Computed values

| Formula | Space group | Case | Method | Result | experiment |
|---|---|---|---|---|---|
| ordered In0.75Al0.25P | I-42m, No. 121 | temperature: 300 | r2SCAN+rVV10 | lattice thermal conductivity along c at 300 K by the Boltzmann equation in r2SCAN 33.11 W/(m K) | - |
| BaAu3Cd2 | Cmcm | (311) surface | r²SCAN | surface energy 0.65 J/m2 | - |
| Ca3Ti2O7 | Cmc21, No. 36 | compare: mixture | RPBE | volume in RPBE 12.68 Å³ per atom; formation energy in RPBE -2.922 eV per atom | formation enthalpy = -3950.5 kJ/mol (298 K) |
| HgCdSeS | R3m, No. 160 | - | r²SCAN | electron-phonon coupling λ with 0.1 holes per atom in r2SCAN 0.25; logarithmic mean energy of the phonons that couple with 0.1 holes per atom in r2SCAN 5.3 meV; superconducting temperature by anisotropic theory with 0.1 holes per atom in r2SCAN 0.0 K; superconducting temperature with 0.1 holes per atom in r2SCAN 0.0 K | - |
| CaAgGe2 | Pnma, No. 62 | - | r²SCAN | formation energy -0.39 eV/atom | - |
| double perovskite LiLa2NbO6 | - | temperature: 300, mass of: Li, mass: 1.0 | Boltzmann equation in r2SCAN, with Li's mass set to 1 | mean lattice thermal conductivity at 300 K by the Boltzmann equation in r2SCAN, with one element's mass changed 2.45 W/(m K); lattice thermal conductivity in its best direction at 300 K by the Boltzmann equation in r2SCAN, with one element's mass changed 2.83 W/(m K); lattice thermal conductivity in its worst direction at 300 K by the Boltzmann equation in r2SCAN, with one element's mass changed 1.91 W/(m K); ratio of the best direction's lattice thermal conductivity to the worst's at 300 K by the Boltzmann equation in r2SCAN, with one element's mass changed 1.48; mean lattice thermal conductivity with one isotope of each element at 300 K by the Boltzmann equation in r2SCAN, with one element's mass changed 2.45 W/(m K); mean width of the phonons, as a share of their frequency, at 300 K by the Boltzmann equation in r2SCAN, with one element's mass changed 4.80 % | - |
| LiNbO3-type MgSnO3 | - | gap: G0W0 | G0W0@r2SCAN | calculated least direct gap by G0W0, before the exciton 5.06 eV | - |
| NbPd6Au | P4/mmm, No. 123 | - | r²SCAN | volume 15.4 Å³/atom | - |
| FeIrO4 | P2/c, No. 13 | temperature: 300 | r²SCAN | share of the heat-carrying phonons' scattering that is by four-phonon collisions at 300 K by the Boltzmann equation in r2SCAN 2.7 %; free path beyond which half of the heat is carried at 300 K by the Boltzmann equation in r2SCAN 56.0 nm | - |
| spinel MgIn2O4 | - | - | DD-RSH-CAM with spin-orbit coupling | calculated band gap 5.00 eV | - |
| Ru3ZnSi2 | P-3m1, No. 164 | - | r²SCAN | magnetic moment 0.00 μB/atom | - |
| Y3Te2Se2 | C2/m, No. 12 | - | r²SCAN | calculated band gap 0.00 eV | - |
| Cu6TaNbS8 | P-4m2, No. 115 | - | HSE06 | volume 21.6 Å³/atom | - |
| Hf2ZrIrN | Cmcm, No. 63 | - | r²SCAN | volume 16.5 Å³/atom | - |
| K2Te3 | Cmc21 | (101) surface | r2SCAN+rVV10 | surface energy 0.33 J/m2 | - |
| PtCrSbO6 | P42nm | - | r2SCAN+U with independent particles and r2SCAN+U's gap, at long wavelengths | long-wave birefringence by independent particles 0.210; long-wave refractive index by independent particles 2.46 | - |